- monoclinic ZrO₂ (P2₁/c), Zr-site Rh, charge -2, spin 1/2, about C1 symmetry, nucleus: Rh with 5 O at 2.02 to 2.19 Å, part of the defect and with the most spin: HSE06 (remark: transition-metal guests' couplings missed their lab check; this charge is never the stable one; the orbital term is left out, and may be large) isotropic ¹⁰³Rh hyperfine coupling a 44.8 MHz, axial ¹⁰³Rh hyperfine coupling b (A∥ = a + 2b) -23.4 MHz